DFT results

## substitutional Mo at the Σ5(310)[001] symmetric tilt grain boundary in fcc Cu, GB area per Mo atom 0.20 nm², pulled perpendicular to the GB at 0 K with Poisson contraction suppressed, GBs spaced 12 Å apart in a 40-site bicrystal of minimum transverse size 3.6 Å
RPBE results
remark: not checked against measurements
ideal tensile strength change vs. pristine GB: 30.4 %